Computed values

## interstitial H in amorphous InGaZnO4 of low density (4.75 g/cm³), charge -1, with H bonded to Ga at 1.57 Å, In at 2.28 Å, and 2.45 Å from the nearest O
r2SCAN meta-GGA results
remark: a learned potential made the glass; this method's wavenumbers just missed their lab check
maximum harmonic vibrational wavenumber of H: 1896 cm^-1
H Bader charge: -0.42 e

## V_OH defect (one H inside an O vacancy) in a-In-Ga-Zn-O with In:Ga:Zn = 4:2:3, charge +1, with H bonded to In at 1.99 Å, In at 2.08 Å, and 2.54 Å from the nearest O
r2SCAN meta-GGA results
remark: a learned potential made the glass; this method's wavenumbers just missed their lab check
maximum harmonic vibrational wavenumber of H: 1049 cm^-1
H Bader charge: -0.49 e

## O vacancy with one H inside, in amorphous InZnO (cation ratio In:Zn = 2:1), charge +1, with H bonded to Zn at 1.62 Å, Zn at 1.72 Å, and 2.60 Å from the nearest O
r2SCAN meta-GGA results
remark: a learned potential made the glass; this method's wavenumbers just missed their lab check
maximum harmonic vibrational wavenumber of H: 1628 cm^-1
H Bader charge: -0.43 e

## O vacancy with one H inside, in amorphous InZnO (cation ratio In:Zn = 1:2), charge -1, with H bonded to Zn at 1.64 Å, Zn at 1.73 Å, and 2.56 Å from the nearest O
r2SCAN meta-GGA results
remark: a learned potential made the glass; this method's wavenumbers just missed their lab check
maximum harmonic vibrational wavenumber of H: 1504 cm^-1
H Bader charge: -0.42 e

## H_i in a-In-Zn-O (In:Zn = 5:1), charge -1, with H bonded to Zn at 1.65 Å, In at 1.90 Å, and 2.49 Å from the nearest O
r2SCAN meta-GGA results
remark: a learned potential made the glass; this method's wavenumbers just missed their lab check
maximum harmonic vibrational wavenumber of H: 1494 cm^-1
H Bader charge: -0.41 e

## a-In-Ga-Zn-O (In:Ga:Zn = 2:3:1) containing an H_i defect, charge -1, with H bonded to In at 1.96 Å, In at 2.02 Å, and 2.55 Å from the nearest O
r2SCAN meta-GGA results
remark: a learned potential made the glass; this method's wavenumbers just missed their lab check
maximum harmonic vibrational wavenumber of H: 1287 cm^-1
H Bader charge: -0.49 e

## an O vacancy holding one H in amorphous In-Ga-Zn oxide (In:Ga:Zn = 3:2:1), charge +1, with H bonded to In at 1.77 Å, Zn at 1.93 Å, and 2.43 Å from the nearest O
r2SCAN meta-GGA results
remark: a learned potential made the glass; this method's wavenumbers just missed their lab check
maximum harmonic vibrational wavenumber of H: 1668 cm^-1
H Bader charge: -0.37 e

## H_O defect, a single H in place of O, in a-Ga2O3, charge +1, with H bonded to Ga at 1.74 Å, Ga at 1.77 Å, and 2.49 Å from the nearest O
r2SCAN meta-GGA results
remark: a learned potential made the glass; this method's wavenumbers just missed their lab check
maximum harmonic vibrational wavenumber of H: 1552 cm^-1
H Bader charge: -0.49 e

## a-In-Ga-Zn-O (In:Ga:Zn = 5:1:3) containing an H_i defect, charge -1, with H bonded to In at 1.83 Å, Zn at 1.94 Å, and 2.65 Å from the nearest O
r2SCAN meta-GGA results
remark: a learned potential made the glass; this method's wavenumbers just missed their lab check
maximum harmonic vibrational wavenumber of H: 1443 cm^-1
H Bader charge: -0.43 e

## O vacancy with one H inside, in amorphous InGaO (cation ratio In:Ga = 1:1), charge -1, with H bonded to In at 1.81 Å, and 2.48 Å from the nearest O
r2SCAN meta-GGA results
remark: a learned potential made the glass; this method's wavenumbers just missed their lab check
maximum harmonic vibrational wavenumber of H: 1510 cm^-1
H Bader charge: -0.49 e

## a-In-Ga-Zn-O (In:Ga:Zn = 1:3:2) containing an H_i defect, charge -1, with H bonded to Ga at 1.77 Å, In at 1.91 Å, and 2.54 Å from the nearest O
r2SCAN meta-GGA results
remark: a learned potential made the glass; this method's wavenumbers just missed their lab check
maximum harmonic vibrational wavenumber of H: 1503 cm^-1
H Bader charge: -0.47 e

## O vacancy with one H inside, in amorphous GaZnO (cation ratio Ga:Zn = 1:1), charge -1, with H bonded to Ga at 1.54 Å, and 2.71 Å from the nearest O
r2SCAN meta-GGA results
remark: a learned potential made the glass; this method's wavenumbers just missed their lab check
maximum harmonic vibrational wavenumber of H: 1953 cm^-1
H Bader charge: -0.40 e